interstitial oxygen near the interface between amorphous Al₂O₃ and bixbyite In₂O₃(001), 0.4 Å into the amorphous Al2O3 from interface 2, bonded to 2 Al + 1 In at charge +2, bonded to 4 Al at charge -2; HSE06 (remark: one site in one model; the defect moves or rebonds away from this site; its depth differs with its charge; this method missed its lab check; includes rebonding); vertical level above valence band of bixbyite In2O3 (charge +1 to 0) 2.93 eV; energy gained by relaxing the defect in charge state 0 from the geometry of charge state +1 1.87 eV; ΔQ (+1/0) 19.0 amu^½ Å